At the DFT-r2SCAN level, Ca2Au2Pb (space group P4/mbm) shows a plasma energy of 5.15 eV, a root mean square (RMS) electron velocity on the Fermi surface of 8.44 ×10⁵ m/s, a resistivity–mean free path product (ρλ) of 16.5 ×10⁻¹⁶ Ω m², a minimum unscreened plasma frequency of 4.62 eV, a largest principal plasma frequency of 6.08 eV and a ρ × λ (best axis) of 12.2 ×10⁻¹⁶ Ω m².
At the r2SCAN+rVV10 level, C2H6AlCl3Se (space group Pbcm, No. 57) shows a mean Bader charge on aluminum atoms of 2.41 e, a mean Bader charge on carbon atoms of -0.23 e, a mean Bader charge on hydrogen atoms of 0.09 e, a mean Bader charge on selenium atoms of -0.01 e and a mean Bader charge on chlorine atoms of -0.82 e.
At the DFT-HSE06 level, LiMg2AlS4 (space group Pmn21, No. 31) shows a calculated direct gap Eg^dir of 4.95 eV and a calculated band gap including spin-orbit coupling of 4.93 eV.
At the r2SCAN+U level, KAgNi2F6 (space group P4/mmm, No. 123) shows a volume per atom of 12.6 Å³ per atom.